Calculated properties

PBEsol+DMFT predicts that Co6Sn5Al [Cmmm] has a largest screened d-shell local moment in the paramagnetic phase of 0.389 Bohr magnetons, a largest unscreened (instantaneous) d-shell local moment of 1.362 Bohr magnetons and an effective mass enhancement of 1.694. PET-OMAD-S (machine-learned potential) gives Fe2CoAl2Ga2 [Fmmm, #69] (-3% equibiaxial strain in (001)) a cell volume per atom of 12.2 Å³ per atom. PBEsol predicts that Ni3AlGa2 [P4/mmm, #123] (at p = 2.5 GPa) has a DOS near EF (about ±0.2 eV) of 0.428 states/eV per atom. r2SCAN gives ordered EuMg0.5Zn0.5Al3 [C222, #21] a cell volume per atom of 21.4 Å³ per atom. PET-OMat-S (machine-learned potential) gives TiZnAl [P6_3/mmc, #194] a heat of formation of -0.32 eV/atom. HSE12 predicts that Pb6SiO8 [F-43m, #216] has a calculated Eg (direct) of 3.782 eV. LDA predicts that hexachlorobenzene (C6Cl6) [P2_1/c, #14] (+0.5% equibiaxial strain in (100)) (remark: doubtful) has an electron band mass of 4.57 m_0. PBEsol predicts that La3YSc2O6 [C2/m, #12] (uniaxial strain ε = +0.5% along [001]) has a DOS near EF (about ±0.4 eV) of 0.337 states/eV per atom, an energy relative to the unstrained structure of 0.203 meV per atom and a uniaxial stress σ (positive in tension) of 0.695 GPa.